DFT results

clean Si(111) 2×2, adatom/rest-atom reconstructed, surface Si atom (bonded to 3 Si, and to C of the adsorbate; 1.1 Å below the adsorbate-free surface's top heavy atom) beside intact adsorbed acetic acid, coverage = 0.65/nm2 by PBEsol ΔSCF on r2SCAN+rVV10 geometries (remark: the real surface's full reconstruction is left out; at best metastable, as a reacted form is lower; a bond of the surface opens) -> EB(Si 2p3/2) (adsorbate-free surface E_vac = 0, calibrated to one experimental line) 104.41 eV, Si 2p3/2 core-level shift with respect to the substrate line 0.18 eV